{"compound": "ruthenium silicide Ru2Si3", "space_group": "I4/mmm", "method": "DFT (r2SCAN)", "DOS within ~0.2 eV of EF [states/eV per atom]": 0.404, "spin polarisation in the vicinity of the Fermi level [%]": -14.89, "max. atomic spin moment ms [μB]": 0.583}
{"compound": "Sr2Ca", "space_group": "R-3m", "method": "AM05", "DOS within ~0.2 eV of EF [states/eV per atom]": 1.446, "mean Fermi velocity ⟨vF⟩ [10⁵ m/s]": 2.574}
{"compound": "hexagonal Fe3Sn", "system": "+2.4% biaxial (0001) strain at constant perpendicular cell length", "method": "DFT-PBEsol", "DOS within ~0.2 eV of EF [states/eV per atom]": 0.632, "spin polarisation in the vicinity of the Fermi level [%]": 2.50, "max. atomic spin moment ms [μB]": 2.345, "E(ε) − E(0) [meV/atom]": 13.05, "average in-plane normal stress (+ tensile, − compressive) [GPa]": 6.092, "experiment": "unstrained Fe3Sn (D0_19, P63/mmc): ordered moment = 2.27 μB (for Fe, 77 K)"}
{"compound": "Ge4AsP3", "space_group": "I4mm", "system": "at p = 6 GPa", "method": "HSEsol", "DOS within ~0.2 eV of EF [states/eV per atom]": 0.199}